Computed values

At the HSEsol level, a (11-20) slab of NiAs-type barium monoxide (7.5 Å film) shows a calculated energy gap of 2.03 eV. In the lab, bulk BaO (Fm-3m) shows a band gap of 4.2 eV (single crystal).
According to LDA, a sheet of GaGeSe (#166) (1 layer) has an electron affinity of 4.34 eV.
At the r²SCAN level, In₃RhIr₂Ti₂Zr (#38) (remark: doubtful: the average over energy may be far from the value at the Fermi level itself, and can even change the other way) shows an average DOS within approximately ±0.4 eV of the Fermi level of 0.466 states/eV per atom.
At the r²SCAN+rVV10 level, a (001) slab of CoMoGe (#62) (3.5 Å film) shows a surface energy of 2.24 J m-2.
According to GGA-PBEsol, the (001) surface of alpha-CsReO4 (I41/amd) (14.7 Å film) has a surface energy of 0.12 J m-2.
At the PET-OMAD-S (machine-learned potential) level, Ta₃Zr₂Ge₄ (#14) (remark: without LO-TO splitting) shows a highest phonon wavenumber at q = 0 (without LO–TO splitting) of 278 cm⁻¹.
At the HSE level, neutral antisite titanium on the tin sublattice in SnAlTi₄C₂ (#187) (32-atom cell, from the pure elements) (remark: doubtful: it includes the strain energy of another functional's geometry) shows a formation enthalpy of 1.11 eV.
According to r²SCAN, a neutral hafnium vacancy defect (15-fold site) in Ni₂IrHf₅ (#69) (32-atom cell) has an average outward displacement of the defect's nearest neighbors of -0.015 Å and a displacement d_max of the most displaced host atom of 0.401 Å.
At the HSE level, W substituting for Au in AuIn2 (Fm-3m) (1 in 8) shows an energy of substitution of 3.52 eV.
At the r²SCAN level, a (010) slab of SnSi₈C (#8) (7.4 Å film) shows a mean distance to the closest neighbouring atom of 2.167 Å, a slab thickness between the outermost nuclei of 6.605 Å and a shortest interatomic distance of 1.789 Å.
At the GGA-PBEsol level, the (11-20) surface of Mg2Pb2SnS5 (R3m) (7.9 Å film) (remark: doubtful: the cells may differ in a second way, such as a distortion that only some of them made, so their differences needn't come from the stated change) shows an electron affinity of 3.35 eV.
According to r²SCAN, Co₂V₁₃Ti (#8) (far pair) has an average DOS within approximately ±0.4 eV of the Fermi level of 1.251 states/eV per atom.
According to r²SCAN+SOC, a neutral phosphorus vacancy defect (9-fold site) in V₆HfP₄ (#187) (33-atom cell) has an average DOS within approximately ±0.4 eV of the Fermi level of 0.733 states/eV per atom.
According to PET-MAD-S 1.6 (machine-learned potential), a neutral carbon vacancy defect in Si₄C (#12) (30-atom cell, Si-rich) has a formation enthalpy of 1.23 eV.
According to r²SCAN, the (11-20) surface of RbKZn2P2 (P-3m1) (10.1 Å film) has a calculated minimum vertical band gap of 1.597 eV.
At the MS-PBEl level, V₃Nb₅C₃N₅ (#156) shows an average DOS within approximately ±0.4 eV of the Fermi level of 0.503 states/eV per atom.